Simulation summary

Within r2SCAN, Be$_{17}$Nb$_{2}$ (R$\bar{3}$m) is found to have a mean interband ε2 from 800 to 2500 nm of 34. Cu$_{2}$Pd$_{3}$Ca (P6/mmm) was studied in r2SCAN, where its colour CIELAB (L*) equals 82, its colour CIELAB (a*) equals 1, its colour CIELAB (b*) equals 2 and its colour CIELAB (C*) equals 3.